PBEsol gives MgCd2S2Te (P3m1) a bulk elastic modulus of 51 GPa.
r²SCAN+D3(BJ)-ATM gives ScSb3Se4S2 (Pm) a ΔHf of -0.75 eV/atom.
MACE-MPA-0 (machine-learned potential) gives Ba2ZnCdSn2 (C2/m) (remark: doubtful: the cell and its end members may not have kept one structure) a mixing energy relative to BaZnSn and BaCdSn in the P63/mmc structure of 3.614 meV atom⁻¹.
PBEsol predicts that Sn7Se5Te2 (R-3m) ([11-20]–[0001] shear strain: +6.75%) (remark: without LO-TO splitting) has a top zone-centre optical mode of 163 cm-1.